{"compound": "Cu3Zn3Ga", "space_group": "Cmmm", "method": "r2SCAN", "nearest-neighbour Cu–Ga distance [angstrom]": 2.49, "nearest-neighbour Cu–Zn distance [angstrom]": 2.49}
{"compound": "CaMn2SnO6", "space_group": "R3", "method": "r2SCAN+U", "spin contribution to the total magnetic moment with SOC [μB per formula unit]": 8.00}
{"compound": "Ni5Ga2Si", "space_group": "I4/mmm", "method": "r2SCAN", "remark": "metallic, and in good metals electrons carry most of the heat", "Pugh's ductility index (B/G)": 2.74, "longitudinal acoustic velocity [km s⁻¹]": 5.91, "shear sound velocity [km s⁻¹]": 2.93, "v_m [km s⁻¹]": 3.29, "Debye temperature (Θ_D) [K]": 437, "minimal lattice thermal conductivity (k_min) [W/m·K]": 1.3}
{"compound": "Sc2AgIn3", "space_group": "Pmm2", "method": "r2SCAN", "Drude plasma frequency [eV]": 3.83, "r.m.s. Fermi speed [×10⁵ m/s]": 4.69, "ρ_0 × λ [×10⁻¹⁶ Ω m²]": 16.8, "smallest principal plasma frequency [eV]": 3.39, "largest intraband plasma frequency [eV]": 4.42, "electrical resistivity times electron mean free path (ρ·λ) for transport along the best axis [×10⁻¹⁶ Ω m²]": 13.2}
{"compound": "TeSe", "space_group": "Pmmn", "method": "r2SCAN+rVV10", "electronic density of states N(E_F) with SO coupling [per eV per atom]": 0.15}
{"compound": "Mg4Ga5", "space_group": "C2/m", "method": "r2SCAN", "elastic stiffness C44 [GPa]": 23.9, "elastic stiffness C55 [GPa]": 25.6, "elastic stiffness C66 [GPa]": 21.9, "elastic stiffness C15 [GPa]": -5.1, "elastic stiffness C25 [GPa]": 8.9, "elastic stiffness C35 [GPa]": 4.5}
{"compound": "NH4Zn4(NH3)(PO4)3", "space_group": "P-1", "method": "r2SCAN shifted to the HSE06 gap", "refractive index (589 nm, 52° from c)": 1.58, "index of refraction at 45° to the b-axis for a wavelength of 589 nm": 1.59, "index of refraction at 589 nm along a principal axis tilted 30° from a": 1.59}
{"compound": "Pt3Zn3Ga", "space_group": "R-3m", "method": "r2SCAN", "volume per atom [Å³ per atom]": 16}
{"compound": "GaCrIrO6", "space_group": "P42nm", "method": "r2SCAN+U", "volume per atom [Å³ per atom]": 10}
{"compound": "CaRuSi", "space_group": "P4/nmm", "method": "HSE06", "calculated band gap [eV]": 0.0}
{"compound": "Pd4Au3Ga2", "space_group": "C2/m", "method": "r2SCAN", "number of electrons in occupied 4p states per Ga atom": 2.1, "E_F-referenced center of mass of the occupied Ga 4p partial DOS [eV]": -4.02}
{"compound": "PbBi2CdO6", "space_group": "R3", "method": "r2SCAN", "average volume of lead atoms by Bader partitioning [Å³]": 14.8, "average volume of bismuth atoms by Bader partitioning [Å³]": 19.5, "average volume of cadmium atoms by Bader partitioning [Å³]": 15.1, "average volume of oxygen atoms by Bader partitioning [Å³]": 14.0}